amorphous InGaZnO4 (cooled at 3 K/ps), O atom (bonded to 2 In and 2 Ga; 3.08 Å from the defect) at an O vacancy (charge 0; the missing O was bonded to 3 In; nearest metals In at 1.9 Å, In at 2.0 Å, In at 2.1 Å, Zn at 2.9 Å and Ga at 3.4 Å) | DFT-r2SCAN (remark: such values missed their lab check; a learned potential made the glass) | oxygen-17 quadrupolar coupling C_Q -3.78 MHz | quadrupolar asymmetry 0.24